formula & theory & remark & result \\
\hline
P-3m1 Nd2O2S(01-11) on P4/nmm SnO(001) & r2SCAN+rVV10 with HSE06 band edges & 4f levels left out & valence-band offset (Nd$_2$O$_2$S minus SnO) -1.48 eV; conduction-band offset (Nd$_2$O$_2$S minus SnO) 2.17 eV \\
hexagonal BeO(10-10) grown on orthorhombic TcP$_3$(100) & r2SCAN+rVV10 with HSE06 band edges & - & valence-band offset (BeO minus TcP$_3$) -3.89 eV; conduction-band offset (BeO minus TcP$_3$) 4.75 eV \\
tetragonal ZrO$_2$(001) grown on tetragonal PbTiO$_3$(100) & r2SCAN+rVV10 with HSE06 band edges & - & valence-band offset (ZrO$_2$ minus PbTiO$_3$) -1.94 eV; conduction-band offset (ZrO$_2$ minus PbTiO$_3$) 0.895 eV \\
P-3m1 CaO2H2(0001) on P21/c Ba2TiO4(010) & r2SCAN+rVV10 with HSE06 band edges & - & valence-band offset (CaO$_2$H$_2$ minus Ba$_2$TiO$_4$) -0.897 eV; conduction-band offset (CaO$_2$H$_2$ minus Ba$_2$TiO$_4$) -0.519 eV \\
Fm-3m SrCl2(111) on R-3m Bi2Se3(0001) & r2SCAN+rVV10 with HSE06 band edges & - & valence-band offset (SrCl$_2$ minus Bi$_2$Se$_3$) -2.37 eV; conduction-band offset (SrCl$_2$ minus Bi$_2$Se$_3$) 4.06 eV \\
Fm-3m Na2O(111) on Fm-3m LiH(100) & r2SCAN+rVV10 with HSE06 band edges & - & valence-band offset (Na$_2$O minus LiH) -0.931 eV; conduction-band offset (Na$_2$O minus LiH) -1.30 eV \\
hexagonal AlN(10-10) grown on trigonal Rb$_2$PtC$_2$(11-20), coincidence cell 2 & r2SCAN+rVV10 with HSE06 band edges & - & valence-band offset (AlN minus Rb$_2$PtC$_2$) -2.04 eV; conduction-band offset (AlN minus Rb$_2$PtC$_2$) 2.11 eV \\
monoclinic HfZrO$_4$(001) [ferroelectric hafnia (100)] grown on SiO$_2$(001) (P4$_1$2$_1$2) & r2SCAN+rVV10 with HSE06 band edges & - & valence-band offset (HfZrO$_4$ minus SiO$_2$) 1.61 eV; conduction-band offset (HfZrO$_4$ minus SiO$_2$) -0.225 eV \\
hexagonal CdS(10-10) grown on rhombohedral InSe(0001) & r2SCAN+rVV10 with HSE06 band edges & - & valence-band offset (CdS minus InSe) -0.345 eV; conduction-band offset (CdS minus InSe) 0.722 eV \\
Fd-3m La2Hf2O7(110) on I-42d CuInS2(110) & r2SCAN+rVV10 with HSE06 band edges & - & valence-band offset (La$_2$Hf$_2$O$_7$ minus CuInS$_2$) -2.70 eV; conduction-band offset (La$_2$Hf$_2$O$_7$ minus CuInS$_2$) 2.02 eV \\
tetragonal AgGaSe$_2$(103) grown on tetragonal AgGaS$_2$(103) & r2SCAN+rVV10 with HSE06 band edges & - & valence-band offset (AgGaSe$_2$ minus AgGaS$_2$) 0.490 eV; conduction-band offset (AgGaSe$_2$ minus AgGaS$_2$) -0.392 eV \\
Fm-3m CaO(100) on P-3m1 La2O2S(0001) & r2SCAN+rVV10 with HSE06 band edges & - & valence-band offset (CaO minus La$_2$O$_2$S) -0.525 eV; conduction-band offset (CaO minus La$_2$O$_2$S) 0.704 eV \\
orthorhombic Mg$_2$SiO$_4$(100) grown on tetragonal Ca$_4$As$_2$O(001) & r2SCAN+rVV10 with HSE06 band edges & - & valence-band offset (Mg$_2$SiO$_4$ minus Ca$_4$As$_2$O) -4.05 eV; conduction-band offset (Mg$_2$SiO$_4$ minus Ca$_4$As$_2$O) 0.867 eV \\
trigonal BaMg$_2$Bi$_2$(0001) grown on tetragonal Ba$_2$ZrO$_4$(001) & r2SCAN+rVV10 with HSE06 band edges & - & valence-band offset (BaMg$_2$Bi$_2$ minus Ba$_2$ZrO$_4$) 4.07 eV; conduction-band offset (BaMg$_2$Bi$_2$ minus Ba$_2$ZrO$_4$) 0.0254 eV \\
cubic ZnSe(110) grown on rhombohedral RbLuS$_2$(10-14) & r2SCAN+rVV10 with HSE06 band edges & - & valence-band offset (ZnSe minus RbLuS$_2$) 0.131 eV; conduction-band offset (ZnSe minus RbLuS$_2$) -0.760 eV \\
SiO$_2$(001) (P4$_1$2$_1$2) grown on cubic LiZnN(110), coincidence cell 3 & r2SCAN+rVV10 with HSE06 band edges & - & valence-band offset (SiO$_2$ minus LiZnN) -3.21 eV; conduction-band offset (SiO$_2$ minus LiZnN) 2.45 eV \\